{"formula": "ZrMoS₄", "sg": "Cm, no. 8", "case": "constrained to the TiMoS₄ lattice", "xc": "r2SCAN+rVV10", "DOS within ~0.2 eV of EF [states/eV per atom]": 0.436}
{"formula": "Sb₂B₃N₅", "sg": "R3m, no. 160", "case": "at a pressure of 5 GPa", "xc": "DFT-PBE", "DOS within ~0.2 eV of EF [states/eV per atom]": 0.247}
{"formula": "Sn₂Si₂CGe₃", "sg": "Amm2, no. 38", "xc": "rSCAN", "DOS within ~0.2 eV of EF [states/eV per atom]": 0.138}
{"formula": "GeSb₂S₄", "sg": "R-3m, no. 166", "case": "under biaxial strain of +1% in the (0001) plane, other dimensions fixed", "xc": "optB86b-vdW", "DOS within ~0.2 eV of EF [states/eV per atom]": 0.403}
{"formula": "BaAl₄", "sg": "I4/mmm, no. 139", "case": "(001)-plane biaxial strain: +3%", "xc": "DFT-r2SCAN", "DOS within ~0.2 eV of EF [states/eV per atom]": 0.302, "E_strain [meV per atom]": 12.07, "mean in-plane normal stress in the tension-positive convention [GPa]": 2.491}
{"formula": "ZrTiSe4", "case": "sheet", "xc": "DFT-PBEsol", "remark": "doubtful", "DOS within ~0.2 eV of EF [states/eV per atom]": 0.175}
{"formula": "NbWO₅", "sg": "I4mm, no. 107", "case": "at a pressure of 1.5 GPa", "xc": "DFT-PBEsol", "DOS within ~0.2 eV of EF [states/eV per atom]": 0.268}
{"formula": "PtPdSi₂", "sg": "Pmn2₁, no. 31", "case": "under biaxial strain of +1.6% in the (001) plane, other dimensions fixed", "xc": "DFT-PBEsol", "DOS within ~0.2 eV of EF [states/eV per atom]": 0.231}
{"formula": "Fe2Co3Pt3", "sg": "P-4m2", "xc": "DFT-PBEsol", "DOS within ~0.2 eV of EF [states/eV per atom]": 0.833, "spin polarization near the Fermi level [%]": -44.80, "max. atomic spin moment ms [μB]": 2.907}
{"formula": "Mn₂SbAs", "sg": "P-6m2, no. 187", "xc": "DFT (LDA)", "DOS within ~0.2 eV of EF [states/eV per atom]": 0.550, "avg. Fermi velocity vF [10⁵ m/s]": 3.580, "spin polarization near the Fermi level [%]": -12.35, "max. atomic spin moment ms [μB]": 3.069}
{"formula": "VS2", "case": "sheet, +1.5% uniaxial strain in its plane, at right angles to a shortest lattice vector", "xc": "RPBE", "DOS within ~0.2 eV of EF [states/eV per atom]": 0.283, "spin polarization near the Fermi level [%]": -10.87, "max. atomic spin moment ms [μB]": 0.888}
{"formula": "Fe₃AlH", "sg": "Pm-3m, no. 221", "xc": "DFT (LDA)", "DOS within ~0.2 eV of EF [states/eV per atom]": 0.740, "spin polarization near the Fermi level [%]": -84.71, "max. atomic spin moment ms [μB]": 2.116}
{"formula": "Hf₃Sn", "sg": "Fm-3m, no. 225", "xc": "PW91", "DOS within ~0.2 eV of EF [states/eV per atom]": 1.622, "avg. Fermi velocity vF [10⁵ m/s]": 2.079}
{"formula": "Cs₂BaZrS₄", "sg": "P-3m1, no. 164", "xc": "DFT (LDA)", "DOS within ~0.2 eV of EF [states/eV per atom]": 0.893}
{"formula": "PdNiGe₂", "sg": "Pmn2₁, no. 31", "case": "uniaxial strain ∥ [010]: +3%", "xc": "DFT-PBE", "DOS within ~0.2 eV of EF [states/eV per atom]": 0.290}
{"formula": "AuCu₂Sn", "sg": "Pmmn, no. 59", "case": "under +3.38% shear between [001] and [010]", "xc": "DFT (LDA)", "DOS within ~0.2 eV of EF [states/eV per atom]": 0.263}